Simulation summary

ordered BeZn0.5Hg0.5S2 in No. 111, (001) biaxial strain, ε = -1% by PBEsol => energy difference ΔE with respect to the unstrained lattice 1.166 meV atom⁻¹, average of the two in-plane principal stresses (tension taken as positive) -1.059 GPa
MgNOSc in No. 123, -1.2% axial strain in the [001] direction by SCAN => energy difference ΔE with respect to the unstrained lattice 1.803 meV atom⁻¹, stress along the uniaxial loading direction (positive for tension) -4.325 GPa
α-O4SnW, (100) biaxial strain, ε = +1.5% by PBEsol => energy difference ΔE with respect to the unstrained lattice 3.282 meV atom⁻¹, average of the two in-plane principal stresses (tension taken as positive) 2.492 GPa
AsBaF in No. 63, (001) in-plane biaxial strain of +2%, no out-of-plane cell relaxation by rev-vdW-DF2 => energy difference ΔE with respect to the unstrained lattice 6.166 meV atom⁻¹, average of the two in-plane principal stresses (tension taken as positive) 1.916 GPa
Al2GeSe in I-42d, +3% biaxial strain in the (001) plane, other dimensions held by SevenNet-0 (machine-learned potential) => energy difference ΔE with respect to the unstrained lattice 13.11 meV atom⁻¹, average of the two in-plane principal stresses (tension taken as positive) 2.639 GPa
CuFr5O2Po in No. 123, +1% axial strain in the [110] direction by PBEsol => energy difference ΔE with respect to the unstrained lattice 0.212 meV atom⁻¹, stress along the uniaxial loading direction (positive for tension) 0.182 GPa
Al2GaIn3N6 in No. 156, (0001) biaxial strain, ε = +2.4% by PET-OMAD-S (machine-learned potential) => energy difference ΔE with respect to the unstrained lattice 13.38 meV atom⁻¹, average of the two in-plane principal stresses (tension taken as positive) 6.528 GPa
Cr2Co in Fd-3m, -1.5% biaxial strain in the (111) plane by r2SCAN+rVV10 => energy difference ΔE with respect to the unstrained lattice 7.166 meV atom⁻¹, average of the two in-plane principal stresses (tension taken as positive) -6.906 GPa
ordered Mg0.75Zn0.25O in No. 221, (001) in-plane biaxial strain of +2%, no out-of-plane cell relaxation by r²SCAN => energy difference ΔE with respect to the unstrained lattice 8.644 meV atom⁻¹, average of the two in-plane principal stresses (tension taken as positive) 7.263 GPa
GeMg2O4 in No. 74, +2% axial strain in the [001] direction by r2SCAN+D3(BJ) => energy difference ΔE with respect to the unstrained lattice 2.433 meV atom⁻¹, stress along the uniaxial loading direction (positive for tension) 3.813 GPa
HfZr4 in Immm, -1% biaxial strain in the (010) plane by PET-MAD-S 1.6 (machine-learned potential) => energy difference ΔE with respect to the unstrained lattice 2.348 meV atom⁻¹, average of the two in-plane principal stresses (tension taken as positive) -1.719 GPa
Nb2O2IBr3 in P1, +3% uniaxial strain along [010], other dimensions held by optB88-vdW => energy difference ΔE with respect to the unstrained lattice 6.700 meV atom⁻¹, stress along the uniaxial loading direction (positive for tension) 2.901 GPa
BHg2LiSe4 in No. 82, (001) biaxial strain, ε = +1.5% by PBEsol => energy difference ΔE with respect to the unstrained lattice 1.959 meV atom⁻¹, average of the two in-plane principal stresses (tension taken as positive) 0.908 GPa
CdCs2S2 in No. 72, (010) in-plane biaxial strain of +1.6%, no out-of-plane cell relaxation by MACE-MPA-0 (machine-learned potential) => energy difference ΔE with respect to the unstrained lattice 2.708 meV atom⁻¹, average of the two in-plane principal stresses (tension taken as positive) 0.723 GPa
Pt2IBr3 in P1, -3% biaxial strain in the (001) plane, other dimensions held by PBEsol => energy difference ΔE with respect to the unstrained lattice 5.157 meV atom⁻¹, average of the two in-plane principal stresses (tension taken as positive) -1.060 GPa
MoN2Zn in No. 194, (10-10) biaxial strain, ε = -1.5% by r²SCAN => energy difference ΔE with respect to the unstrained lattice 7.786 meV atom⁻¹, average of the two in-plane principal stresses (tension taken as positive) -8.714 GPa
Ni3AgN in Pm-3m, -1.5% biaxial strain in the (001) plane by PET-OMat-S (machine-learned potential) => energy difference ΔE with respect to the unstrained lattice 4.847 meV atom⁻¹, average of the two in-plane principal stresses (tension taken as positive) -4.842 GPa
Tl2BaSn2Te4 in C2/m, -3% uniaxial strain along [010] by r2SCAN+rVV10 => energy difference ΔE with respect to the unstrained lattice 4.431 meV atom⁻¹, stress along the uniaxial loading direction (positive for tension) -1.347 GPa
hexagonal diamond Si in No. 194, (0001) biaxial strain, ε = -1.5% by r²SCAN => energy difference ΔE with respect to the unstrained lattice 7.028 meV atom⁻¹, average of the two in-plane principal stresses (tension taken as positive) -3.818 GPa
InS3Sb in No. 36, -2.4% axial strain in the [010] direction by rVV10 => energy difference ΔE with respect to the unstrained lattice 1.944 meV atom⁻¹, stress along the uniaxial loading direction (positive for tension) -1.094 GPa
Al6AsP2Sb3 in No. 156, (11-20) in-plane biaxial strain of +3%, no out-of-plane cell relaxation by r2SCAN+D3(BJ) => energy difference ΔE with respect to the unstrained lattice 22.36 meV atom⁻¹, average of the two in-plane principal stresses (tension taken as positive) 4.517 GPa
Nb2ReS8Zr in No. 156, (0001) biaxial strain, ε = -1.6% by rVV10 => energy difference ΔE with respect to the unstrained lattice 7.309 meV atom⁻¹, average of the two in-plane principal stresses (tension taken as positive) -3.523 GPa
AgCsRbSb in No. 40, (001) in-plane biaxial strain of +3%, no out-of-plane cell relaxation by r²SCAN => energy difference ΔE with respect to the unstrained lattice 8.396 meV atom⁻¹, average of the two in-plane principal stresses (tension taken as positive) 1.030 GPa
HfZrS4 in P2/m, -0.8% biaxial strain in the (001) plane by rev-vdW-DF2 => energy difference ΔE with respect to the unstrained lattice 0.890 meV atom⁻¹, average of the two in-plane principal stresses (tension taken as positive) -0.764 GPa